According to HSE06, polar orthorhombic (Pca21) HfO2 with Ba on 3.12% of the cation sites and W on 3.12% of the cation sites (stress-free, one quasi-random Hf30BaWO64 cell, single domain, axis 1 the long one and 3 along the polarization as counted from fluorite) (remark: not checked against measurements) has a 33 component of the piezoelectric strain tensor d of -2.5 pm/V, a 31 component of the piezoelectric strain tensor d of -11.2 pm/V, a 32 component of the piezoelectric strain tensor d of -0.4 pm/V, a 15 component of the piezoelectric strain tensor d of -6.4 pm/V, a 24 component of the piezoelectric strain tensor d of 6.0 pm/V and a d33,f piezo coefficient of a clamped thin film (c-axis direction) of -4.72 pm/V.

At the HSE06 level, a pair made of substitutional vanadium on the silicon site and substitutional phosphorus on the carbon site in 4H-silicon carbide (4H polytype, charge 0, spin 1, on the quasi-cubic site of C and the quasi-cubic site of Si, about C3v symmetry) shows a sum of C atomic spin populations of 0.08 electrons, a sum of P atomic spin populations of 0.02 electrons, a sum of Si atomic spin populations of 0.13 electrons and a sum of V atomic spin populations of 1.77 electrons.

According to DD-r2SCAN, a vacancy–beryllium defect pair (VGa–BeGa) in GaN (gallium(III) nitride) (net spin 3 μB at charge -1 and 2 μB at charge -2, in a metastable form at charge -2) (remark: the spin is unsure) has a (−/2−) CTL above the VBM of 2.03 eV and a (−/2−) CTL below the CBM of 1.66 eV.

According to RPBE, an ordered alloy formed by replacing 1 out of every 8 Ti atoms with W in TiN (titanium mononitride) (#225) (neutral Ti7WN8 cell of symmetry Fm-3m, in tension along [100], other stresses relaxed) has a true tensile stress at 15% strain of 27.8 GPa and a true tensile stress at 17.5% strain of 26.7 GPa.

At the r2SCAN+rVV10 level, the ligand transfer F* + Sn(acac)2 → acac* + SnF(acac), which hands acac to a top Sn atom (originally bonded to 5 O and 1 F) on fluorinated rutile SnO2(110), with 9.3 F per nm² (1.29 nm² cell) (remark: not checked against measurements; sensitive to the slab's thickness) shows a ΔE_rxn (separated reactants → separated products) of -0.18 eV, a reaction energy before product desorption, relative to the separated reactants of -1.39 eV and an energy to desorb the gaseous product of 1.20 eV.

According to PBEsol on r2SCAN geometries, Pd on N's site in NbN (P-6m2) (rich limits set by the pure elements or spontaneous vacancies, ignoring other compounds) (remark: not checked against measurements) has a solution energy of Pd under Nb-rich conditions, relative to bulk Pd of 6.63 eV and a solution energy of Pd under N-rich conditions, relative to bulk Pd of 9.29 eV.

At the PBEsol level, a 3-atom Rh cluster on hydroxylated monoclinic HfO2(-111), with 2.3 terminal OH and 2.3 bridging OH per nm² (unreacted with the surface) (remark: the same calculation in r2SCAN+rVV10 missed its lab check; rests on an intact structure that is metastable against reacting with the surface) shows an E_upright/heaped − E_flat of -0.04 eV.

According to r2SCAN, Ta on the W site at the (114)[1-10] symmetric tilt grain boundary in C11b WSi2 (substituting for W 1.1 Å from the boundary plane, one solute atom per 0.82 nm²) (remark: not checked against measurements) has a solute binding energy relative to a substitutional site in bulk WSi2, negative if bound of 0.05 eV.

At the r2SCAN level, a hafnium–hafnium defect pair (HfY–HfY) in cubic yttria (#206) (charge 0, on the Y site with 6 O at 2.25 to 2.33 Å, atom: O with 1 Hf at 2.02 Å and 2 Y at 2.24 to 2.30 Å, 2.0 Å from the defect) shows a QTAIM atomic charge of O in the ground state of -1.40 e and a Bader charge difference Δq of O (defective minus pristine crystal) of 0.07 e.

At the r2SCAN level, interstitial H (charge -1; with two electrons trapped on metals) in amorphous phase of In-Ga-Zn-O with 5:1:6 cation stoichiometry (remark: not checked against measurements; a learned potential made the glass; without the cell's charged background, about 0.2 eV higher per unit of positive charge; with the core hole its sign may differ; most sites may ionize in a larger cell; some sites aren't minima in HSE06; most sites include a lasting rearrangement of the glass; most sites are probably less stable than at charge +1) shows an initial-state O 1s ⟨E_B(with defect) − E_B(without defect)⟩ over the same non-OH O atoms within 4 Å of the defect (average of 31 sites) of -0.05 eV, a minimum over 31 defect sites of the mean initial-state O 1s core-level binding-energy shift of non-hydroxyl O atoms within 4 Å of the defect, relative to the same atoms without the defect of -0.18 eV and an initial-state O 1s BE shift (avg. over non-OH O within 4 Å of the defect vs. same atoms without it, max. of 31 sites) of 0.10 eV.

At the PBE0-D3(BJ)/SMD//B3LYP-D4 with 12 explicit outer waters level, the reaction [Hf(OH)2(H2O)6]²⁺ + C9H7NO ⇌ [Hf(C9H6NO)(OH)(H2O)5]²⁺ + 2 H2O in aqueous solution (ligand, in any protonation state: 8-hydroxyquinolinate) (remark: not checked against measurements, and ωB97M-V/SMD's mean absolute error on binding constants is 2.5 log units) shows a log10 equilibrium constant (25 °C) of 11.0.

According to HSE06, a lithium–silver defect pair (LiZn–AgZn) in ZnO (zinc(II) oxide) (charge 0, spin 1, about Cs symmetry, nucleus: Zn with 4 O at 1.95 to 2.01 Å, 3.26 Å from the atom with the most spin) (remark: the isotropic part lacks core polarization) has an isotropic part of the zinc-67 hyperfine coupling of -5.27 MHz and a Zn-67 anisotropic HFCC A_dip (A∥ = A_iso + 2A_dip) of 0.58 MHz.

According to r2SCAN ΔSCF on r2SCAN+rVV10 geometries, a C atom (in C2H6Al; bonded to 3 H and Al, and to Mo of the surface) of the adsorbed product of the step AlHMe2 → AlMe2* + H* on bare Mo(110) (coverage 0.89 per nm²) (remark: not checked against measurements; the product may have lower forms) has a core-level C 1s binding-energy shift (relative to C bonded to 3 H and Al in gaseous AlHMe2, after adding the adsorbate-free surface's work function) of -1.66 eV, an initial-state part of the C 1s shift (relative to C bonded to 3 H and Al in gaseous AlHMe2, after adding the adsorbate-free surface's work function) of 1.52 eV and a final-state (screening) part of the C 1s shift (relative to C bonded to 3 H and Al in gaseous AlHMe2, after adding the adsorbate-free surface's work function) of -3.18 eV.

According to PBE0-D3(BJ)//ωB97X-D3(BJ), the gas-phase ion-pair formation e⁻ + SiCl3(iPr-amd) → SiCl3⁻ + iPr-amd⁺ (rearranged) + e⁻ (iPr-amd: N,N'-diisopropylacetamidinato) (remark: not checked against measurements) has an E_th (thermochemical, 0 K) of 6.92 eV.

According to one-shot HSE06 on r2SCAN+rVV10 orbitals and geometries, free-standing Al2O3(001) (θ parent phase, C2/m, thickness of 6 cation layers) (indexed on a 11.8 × 2.9 × 5.6 Å cell, in-plane lattice relaxed, with areas as cut, bare) (remark: not checked against measurements; the k-mesh can miss a band edge) has an IP (average of both sides) of 9.50 eV and an EA (average of both surfaces) of 4.54 eV.

At the optB88-vdW//rev-vdW-DF2 level, the reaction SiHCl3* → SiHCl2* + Cl* on Si-terminated IrSi(011) (axes b < a < c) precovered with 3.8 PF3 per nm² (1.57 nm² cell) (remark: the same calculation in rev-vdW-DF2 missed its lab check on clean surfaces' barriers; a lower path, on which other bonds change too, may exist) shows an energy barrier for the surface reaction from the adsorbed initial state of 1.28 eV and an E_TS relative to the gas-phase reactant of 0.78 eV.